Computed values

## amorphous organosilica (SiCOH) with a quarter of its siloxane linkages replaced by Si-CH$_{2}$-Si (represented by Si$_{32}$C$_{16}$O$_{48}$H$_{32}$), reaction Si-C + H2S → Si-SH + H-C of one molecule with one Si-C bond, after the molecule has cleaved one typical 1.85 Å bond between the attacked Si center with 2 O and 2 C ligands and a leaving C connected to 2 H and 2 Si at 110, 110 and 111 degrees to that bond
r²SCAN+rVV10 results
remark: the glass is a bond-switching model
attacked-Si Bader charge: 3.00 e
Bader charge q(C) of the leaving atom: -0.74 e
Bader effective charge of the S atom originating from the molecule: -0.66 e
AIM charge on the hydrogen atom being transferred: 0.05 e

## a-SiC:H with 42 at.% H (modeled as Si$_{40}$C$_{44}$H$_{60}$), reaction Si-C + HCl → Si-Cl + H-C of one molecule with one Si-C bond, at one 1.88 Å bond picked for a low transition state, with the attacked Si bonded to 3 C and 1 Si, and the leaving C to 2 H and 2 Si at angles of 111°, 111° and 112° to the bond, with the molecule beside it, before it reacts
r²SCAN+rVV10 results
remark: the glass is a bond-switching model
attacked-Si Bader charge: 2.10 e
Bader charge q(C) of the leaving atom: -1.39 e
Bader effective charge of the Cl atom originating from the molecule: -0.37 e
AIM charge on the hydrogen atom being transferred: 0.32 e

## HfSiO$_{4}$ in the amorphous state, reaction Si-O + NH3 → Si-NH2 + H-O of one molecule with one Si-O bond, one typical site, d(Si–O) = 1.62 Å, ∠Si–O–Si = 138°, attacked Si coordination 4 O, leaving O coordination 2 Si, molecule not yet present
r²SCAN+rVV10 results
remark: a learned potential made the glass
attacked-Si Bader charge: 3.26 e
Bader charge q(O) of the leaving atom: -1.63 e

## silicon-rich a-SiN:H ([H] = 13 at.%, cell composition Si$_{52}$N$_{56}$H$_{16}$), reaction Si-N + HCl → Si-Cl + H-N of one molecule with one Si-N bond, at one 1.73 Å bond picked as typical, with the attacked Si bonded to 1 H, 2 N and 1 Si, and the leaving N to 3 Si at angles of 108° and 127° to the bond, before the molecule comes
r²SCAN+rVV10 results
remark: the glass is a bond-switching model
attacked-Si Bader charge: 1.97 e
Bader charge q(N) of the leaving atom: -2.33 e

## amorphous Al2SiO5, reaction Si-O + H2 → Si-H + H-O of one molecule with one Si-O bond, at one 1.61 Å bond picked for a low product, with the attacked Si bonded to 4 O, and the leaving O to 1 Si and 1 Al at an angle of 113° to the bond, with the molecule beside it, before it reacts
r²SCAN+rVV10 results
remark: a learned potential made the glass; other bonds change too
attacked-Si Bader charge: 3.22 e
Bader charge q(O) of the leaving atom: -1.62 e
q$_{Bader}$(attacking H of the molecule): -0.05 e
AIM charge on the hydrogen atom being transferred: 0.05 e

## a-SiO$_{2}$ with a low mass density, reaction Si-O + HCl → Si-Cl + H-O of one molecule with one Si-O bond, transition state for one 1.62 Å Si–O bond chosen for a low TS energy, attacked Si bonded to 4 O, leaving O bonded to 2 Si with a bond angle of 129°
r²SCAN+rVV10 results
remark: the glass is a bond-switching model; the attacked bond doesn't fully break
attacked-Si Bader charge: 3.23 e
Bader charge q(O) of the leaving atom: -1.56 e
Bader effective charge of the Cl atom originating from the molecule: -0.64 e
AIM charge on the hydrogen atom being transferred: 0.59 e

## amorphous SiCN:H dielectric whose H atomic fraction is 21% (represented by Si$_{46}$N$_{32}$C$_{26}$H$_{28}$), reaction Si-N + H2 → Si-H + H-N of one molecule with one Si-N bond, at one 1.74 Å bond picked as typical, with the attacked Si bonded to 2 N and 2 C, and the leaving N to 3 Si at angles of 90° and 129° to the bond, in the product
r²SCAN+rVV10 results
remark: the glass is a bond-switching model; other bonds change too; the attacked bond doesn't fully break
attacked-Si Bader charge: 2.93 e
Bader charge q(N) of the leaving atom: -2.04 e
q$_{Bader}$(attacking H of the molecule): -0.76 e
AIM charge on the hydrogen atom being transferred: 0.43 e

## amorphous La2Si2O7, reaction Si-O + HF → Si-F + H-O of one molecule with one Si-O bond, at one 1.66 Å bond picked as typical, with the attacked Si bonded to 4 O, and the leaving O to 2 Si at an angle of 118° to the bond, with the molecule beside it, before it reacts
r²SCAN+rVV10 results
remark: a learned potential made the glass; other bonds change too
attacked-Si Bader charge: 3.22 e
Bader charge q(O) of the leaving atom: -1.63 e
Bader effective charge of the F atom originating from the molecule: -0.81 e
AIM charge on the hydrogen atom being transferred: 0.74 e

## Hf$_{2}$Si$_{2}$O$_{5}$N$_{2}$ in the amorphous state, reaction Si-N + H2 → Si-H + H-N of one molecule with one Si-N bond, at one 1.68 Å bond picked as typical, with the attacked Si bonded to 2 O and 2 N, and the leaving N to 2 Si and 1 Hf at angles of 126° and 134° to the bond, with the molecule beside it, before it reacts
r²SCAN+rVV10 results
remark: a learned potential made the glass
attacked-Si Bader charge: 3.17 e
Bader charge q(N) of the leaving atom: -2.18 e
q$_{Bader}$(attacking H of the molecule): -0.01 e
AIM charge on the hydrogen atom being transferred: -0.01 e

## Y$_{2}$Si$_{2}$O$_{7}$ in the amorphous state, reaction Si-O + HF → Si-F + H-O of one molecule with one Si-O bond, at one 1.58 Å bond picked for a low transition state, with the attacked Si bonded to 4 O, and the leaving O to 1 Si and 2 Y at angles of 99° and 158° to the bond, before the molecule comes
r²SCAN+rVV10 results
remark: a learned potential made the glass
attacked-Si Bader charge: 3.20 e
Bader charge q(O) of the leaving atom: -1.56 e